Calculated properties

Crystal & Case & Functional & Remark & Bader charge of Hf (ground state) [e] & Bader charge of Hf (with the core hole, counting its charge) [e] \\
\hline
amorphous HfO₂ surface at a coverage of 6.7 OH per nm² & surface Hf atom (bonded to 6 O, and to Cl of the adsorbate; 1.3 Å below the adsorbate-free surface's top heavy atom) beside reacted SiMe2Cl2 (split into C2H6ClSi (on O) and Cl (on Hf)), θ = 0.84 nm⁻² & r2SCAN on r2SCAN+rVV10 geometries & one small patch, and a learned potential made the glass; other products may be lower & 2.66 & 2.78 \\